Calculated properties

1. Si (silicon) (Fd-3m), Si-site Rh impurity at the 90-degree Shockley partial dislocation, Burgers vector 1/6⟨112⟩, line along ⟨110⟩, glide plane (111), core structure: glide set, with the double-period reconstruction, one defect per 15.4 Å of line: r²SCAN shortest interatomic distance from Rh in the bulk crystal (charge state +1) 2.33 angstrom, q_Löwdin(Rh), bulk, defect charge +1 0.17 e